DFT results

Compound	Case	Functional	Remark	Result
the reaction SiClI* → SiCl* + I* on Si-terminated IrSi(011) (axes b < a < c)	-	RPBE//rev-vdW-DF2	not checked against measurements	ΔE of reaction with adsorbates at infinite separation -0.15 eV
Langmuir–Hinshelwood step cyclo[C(CH)CHCHCHCHCH](a) + O(a) → cyclo[C(C)CHCHCHCHCH](a) + OH(a) over Mo(110)	-	optB88-vdW//rev-vdW-DF2	not checked against measurements	ΔE of reaction with adsorbates at infinite separation 0.87 eV
reaction SiCl* → Cl* + Si* on Si-terminated NiSi₂(111)	-	r2SCAN+rVV10//rev-vdW-DF2	not checked against measurements	ΔE of reaction with adsorbates at infinite separation -0.58 eV
amorphous HfO2 with 6.7 OH per nm²	reaction O-H* + HfCp2Cl2 → O-Hf(C5H5)Cl2* + CpH (HfCp2Cl2 = dichlorobis(cyclopentadienyl)hafnium) at a full inhibitor layer of acetylacetone (enol) (bound by Hacac + OH* → C5H7O2* + H2O; 3.3 per nm²), less one molecule per cell,, 1.19 nm² cell	ωB97M-V//r2SCAN+rVV10	not checked against measurements; one patch of a glass that a learned potential made	adsorbed-product state energy with respect to the isolated reactants 0.67 eV; E(separated products) − E(separated reactants) 0.47 eV
clean Ge(001) 2×1	reaction BH3(g) → BH2* + H* (dissociative adsorption) at the two atoms of one dimer (bare Ge and bare Ge), 2.56 nm² supercell	HSE06-D3(BJ)//r2SCAN+rVV10	not checked against measurements; other bonds change too	E_rxn (product vs. separated reactants) -1.48 eV
dissociation of CH₃CH₂CH₂CH₃* into CH₃CH₂CH₂CH₂* and H* on Si-terminated hexagonal MoSi₂(101̄1)	-	RPBE//rev-vdW-DF2	not checked against measurements	ΔE of reaction with adsorbates at infinite separation -0.01 eV
the reaction CCCHCHCHCO* → CCHCHCHCC* + O* on Cu(111)	-	r2SCAN+rVV10//rev-vdW-DF2	not checked against measurements	ΔE of reaction with adsorbates at infinite separation -0.18 eV
CH₃C* dissociation into CH₃* and C* on the Si-terminated Mo₅Si₃(110) surface	-	optB88-vdW//rev-vdW-DF2	not checked against measurements	ΔE of reaction with adsorbates at infinite separation 0.86 eV
CH₂CHCH₂* dissociation to CH₂CCH₂* + H* on Ni-terminated δ-Ni₂Si(100) (cell axes ordered b < a < c)	-	r2SCAN+rVV10//rev-vdW-DF2	not checked against measurements	ΔE of reaction with adsorbates at infinite separation 0.72 eV
amorphous Zr2Al2O7	reaction Al-O + H2O → Al-OH + H-O of one molecule with one Al-O bond, at one 1.82 Å bond picked as typical, with the attacked Al bonded to 5 O, and the leaving O to 1 Al and 2 Zr at angles of 108° and 136° to the bond	PBE0-D3(BJ) on r2SCAN+rVV10 geometries	the same calculation in r2SCAN+rVV10 missed its lab check on reaction energies; a learned potential made the glass; other bonds change too; the search is unsure in glasses with a metal; the attacked bond doesn't fully break	E(product) − E(empty glass) − E(free molecule) 0.54 eV
reaction RhCp(CO)2* → RhCp(CO)* + CO* on Rh(111)	-	r2SCAN+rVV10//rev-vdW-DF2	this method puts whole depositions too far uphill; the slab's lower magnetic state isn't used	ΔE of reaction with adsorbates at infinite separation -0.75 eV
bare Co(0001) surface	reaction Ru(tmm)(CO)3 → Ru(tmm)(CO)2* + CO* (Ru(tmm)(CO)3 = tricarbonyl(trimethylenemethane)ruthenium) at a full inhibitor layer of aniline (bound by aniline → C6H6N* + ½ H2; 2.0 per nm²), less one molecule per cell,, surface cell area 1.47 nm²	r2SCAN+rVV10	not checked against measurements	adsorbed-product state energy with respect to the isolated reactants -3.56 eV